Simulation summary

Calculations on MgTeO4 (space group Cmmm) with r2SCAN yield a computed electronic band gap of 1.65 eV.
Calculations on C-type samaria with HSE06 (remark: 4f levels left out) yield a computed electronic band gap of 5.26 eV. When Sm2O3 (Ia-3) is measured, the band gap is 5.0 eV (cubic).
Calculations on Ga3SiAsTeSe2 (space group P3m1) with HSE06 yield a computed electronic band gap of 1.12 eV.
With HSE06, we obtain for SmTaO4 (samarium tantalate) (space group Cmc21) (remark: 4f levels left out) a computed electronic band gap of 5.09 eV. In experiments on SmTaO4 (C2/c), the optical gap is 3.68 eV (diffuse reflectance).
With r2SCAN, we obtain for YB2C2 (space group I4/mcm) a computed electronic band gap of 0.00 eV. In experiments on YB2C2 (phase not stated), the band gap is 0 eV (a metal, no gap).
With r2SCAN+rVV10, we obtain for Al2HfTe4 (space group P63/mmc) a computed electronic band gap of 0.00 eV.
Calculations on KRhSe2 (space group R-3m) with an optimally tuned hybrid with spin-orbit coupling yield a computed electronic band gap of 1.71 eV.
With r2SCAN+rVV10, we obtain for Na2AgSb (space group Cmcm) a computed electronic band gap of 0.83 eV.
Calculations on Ag2CuAsSe4 (space group I-4) with HSE06+D3 yield a computed electronic band gap of 0.67 eV.
With HSE06, we obtain for MgAu2SiTe4 (space group I-42m) a computed electronic band gap of 0.71 eV.
Calculations on Pd6ZrO8 (space group Fm-3m) with r2SCAN yield a computed electronic band gap of 1.32 eV.
Calculations on NiGe2O5 (space group R3) with r2SCAN+U yield a computed electronic band gap of 2.49 eV.
With r2SCAN, we obtain for Ba3SnTe (space group Pnma) a computed electronic band gap of 0.61 eV.
Calculations on Cs3KNa2Y2(O2)F10 (space group Immm) with HSE06 yield a computed electronic band gap of 5.23 eV.
With r2SCAN+U, we obtain for YCuO3 (space group Cmme) a computed electronic band gap of 0.59 eV.
With PBEsol, we obtain for AlO(OH) (aluminium oxyhydroxide) (space group R3m) a computed electronic band gap of 5.81 eV.